Computed values

Pt2SnGe2 (C2/m) by r2SCAN (remark: metallic, and in good metals electrons carry most of the heat) => B/G ratio 2.85, longitudinal speed of sound 3.99 km/s, speed of sound (transverse waves) 1.95 km/s, average elastic wave velocity v_m 2.19 km/s, θ_D 245 K, minimum lattice thermal conductivity κ_min 0.62 W m⁻¹ K⁻¹
Fe₄O₅F₃ (No. 1) by r2SCAN+U => B/G ratio 2.19, longitudinal speed of sound 7.08 km/s, speed of sound (transverse waves) 3.77 km/s, average elastic wave velocity v_m 4.21 km/s, θ_D 568 K, minimum lattice thermal conductivity κ_min 1.7 W m⁻¹ K⁻¹
C8H10ClN3O (P-1) by r2SCAN+rVV10 => B/G ratio 3.35, longitudinal speed of sound 3.72 km/s, speed of sound (transverse waves) 1.72 km/s, average elastic wave velocity v_m 1.94 km/s, θ_D 269 K, minimum lattice thermal conductivity κ_min 0.87 W m⁻¹ K⁻¹
La₅YAg₆ (No. 65) by r2SCAN (remark: metallic, and in good metals electrons carry most of the heat) => B/G ratio 3.07, longitudinal speed of sound 3.34 km/s, speed of sound (transverse waves) 1.59 km/s, average elastic wave velocity v_m 1.79 km/s, θ_D 177 K, minimum lattice thermal conductivity κ_min 0.40 W m⁻¹ K⁻¹